Formula  Space group  Case  Functional  Remark  Formation energy [eV]
Sn3GeSi6  Cm, no. 8  neutral Si-site vacancy (site 6 of 6), pure-element reservoirs, 30-atom supercell  SevenNet-l3i5 (machine-learned potential)  -  0.6
MgSn5  P-62m  neutral Sn-on-Mg antisite, 36-atom cell, Mg-rich  PBEsol  -  0.3
Sn2YMg  I-42m, no. 121  neutral Mg-on-Y antisite defect (12-fold site), pure-element reservoirs, 32-atom supercell  PBEsol  -  2.2
Ga5InP2As4  Pmm2, no. 25  neutral P-on-As antisite defect (site 3 of 4), pure-element reservoirs, 24-atom supercell  PBEsol  -  -0.1
ZrSi3O8  Cmmm  neutral Si vacancy (site 2 of 2), 24-atom cell, from the pure elements  PBEsol  doubtful  12.5
Pb8SSe3Te4  R-3m  neutral Pb vacancy (next to 3 Se and 3 Te), 32-atom cell, from the pure elements  PBEsol  -  2.1
AlLa3O  Pm-3m, no. 221  neutral Al-on-La antisite defect, pure-element reservoirs, 40-atom supercell  PBEsol  doubtful  1.9
ReRb2FCl5  I4mm, no. 107  neutral Re-site vacancy, pure-element reservoirs, 36-atom supercell  SevenNet-0 (machine-learned potential)  doubtful: the cell's symmetry or starting geometry may have kept it from a lower structure  4.3
Ti5HfC3N3  P4mm, no. 99  neutral Hf-site vacancy, pure-element reservoirs, 48-atom supercell  r2SCAN+SOC  -  6.1
K3TeH  Pm-3m  neutral K vacancy, 40-atom cell, from the pure elements  LDA  doubtful: it includes the strain energy of another functional's geometry  2.7
Rh3ScC  Pm-3m, no. 221  neutral Rh-on-Sc antisite defect, pure-element reservoirs, 35-atom supercell  r²SCAN  -  4.7
SnCu4Au  F-43m, no. 216  neutral Au-on-Sn antisite defect, pure-element reservoirs, 24-atom supercell  PET-OMat-S (machine-learned potential)  -  0.3
Nb8AsP7  Amm2, no. 38  neutral Nb interstitial, pure-element reservoirs, 32-atom supercell  PBEsol  -  6.1
CuAsSe2  Pnma  neutral Cu-on-As antisite, 32-atom cell, from the pure elements  PET-MAD-S 1.6+D3(BJ) (machine-learned potential)  -  0.1
SnSrF6  P312, no. 149  neutral interstitial Li atom, pure-element reservoirs, 24-atom supercell  TPSS  doubtful: it includes the strain energy of another functional's geometry  -1.2
CoLa2Ge2  C2/m, no. 12  neutral La-site vacancy (8-fold site), pure-element reservoirs, 30-atom supercell  r2SCAN+rVV10  doubtful: it includes the strain energy of another functional's geometry  3.4
β-technetium trichloride  -  neutral Cl-on-Tc antisite defect, Cl-rich environment, 32 atoms per supercell  HSE06  doubtful: it includes the strain energy of another functional's geometry  2.3
HfAuAl  P31m  neutral He interstitial, 27-atom cell, from the pure elements  PET-MAD-S 1.6 (machine-learned potential)  -  2.6
In2Pd2Sc  P-3m1, no. 164  neutral Pd-on-Sc antisite defect, pure-element reservoirs, 30-atom supercell  r²SCAN  -  1.8
Pt3SnSSe7  P3m1, no. 156  neutral Pt-site vacancy (site 3 of 3), pure-element reservoirs, 48-atom supercell  r2SCAN+D3(BJ)  -  3.6
AuNb4SiC2  P-6m2, no. 187  neutral C-site vacancy, pure-element reservoirs, 32-atom supercell  PET-MAD-S 1.6 (machine-learned potential)  -  2.3
monoclinic barium carbonate  -  neutral O-site vacancy (site 1 of 2), pure-element reservoirs, 40-atom supercell  PBEsol  -  4.9
ZrCo6Si4  P-6m2, no. 187  neutral Si-site vacancy (6-fold site), pure-element reservoirs, 33-atom supercell  r²SCAN  doubtful  3.0
PdLi2Br6  P-31m, no. 162  neutral Li-site vacancy, pure-element reservoirs, 27-atom supercell  rVV10  -  4.0
hexagonal copper(I) phosphide  -  neutral Cu-site vacancy (site 4 of 4), P-rich environment, 24 atoms per supercell  PBEsol  -  -0.2
InGa7P5As3  Cm  neutral As vacancy (site 1 of 3), 32-atom cell, from the pure elements  PBEsol  -  3.0
GaInSe2  P3m1, no. 156  neutral Se-site vacancy (site 4 of 4), pure-element reservoirs, 32-atom supercell  rev-vdW-DF2  -  2.7
V7Ru  Im-3m  neutral V vacancy (next to 2 Ru and 6 V), 32-atom cell, Ru-rich  r²SCAN  -  2.9
Pd9Zr2Ca  P4/mmm, no. 123  neutral Pd-site vacancy (site 3 of 4), pure-element reservoirs, 24-atom supercell  HSE06  doubtful: it includes the strain energy of another functional's geometry  2.3
YCu6Ge2  P4/mmm  neutral B interstitial, 36-atom cell, from the pure elements  HSE06  doubtful: it includes the strain energy of another functional's geometry  1.9
FePd3  I4/mmm  neutral Pd-on-Fe antisite, 32-atom cell, Fe-rich  MACE-MPA-0 (machine-learned potential)  -  0.4
AlK3O3  C2/m, no. 12  neutral Al-site vacancy, pure-element reservoirs, 28-atom supercell  PBEsol  -  11.2